First-principles data

α-quartz silica in P3_221, no. 154, fluorine replacing oxygen adjacent to an interstitial hydrogen atom, charge +1, spin 1/2, about C1 symmetry, nucleus: O with 2 Si at 1.61 to 1.62 Å, 2.48 Å from the atom with the most spin by DFT-HSE06 (remark: this charge is never the stable one) -> smallest-magnitude principal value of the ¹⁷O hyperfine tensor -10.8 MHz, ¹⁷O HFC principal value Aii (second largest in magnitude) -10.9 MHz, principal component of A(¹⁷O) with the largest absolute value -19.0 MHz, core-polarisation term of the isotropic ¹⁷O HFCC 1.73 MHz
monoclinic hafnium oxide in P2_1/c, no. 14, interstitial tantalum atom, charge 0, spin 1/2, about C1 symmetry, nucleus: O with 4 Hf at 2.13 to 2.31 Å and 1 Ta at 2.19 Å, 2.19 Å from the atom with the most spin by DFT-HSE06 -> smallest-magnitude principal value of the ¹⁷O hyperfine tensor -16.1 MHz, ¹⁷O HFC principal value Aii (second largest in magnitude) -17.1 MHz, principal component of A(¹⁷O) with the largest absolute value -20.1 MHz, core-polarisation term of the isotropic ¹⁷O HFCC -0.02 MHz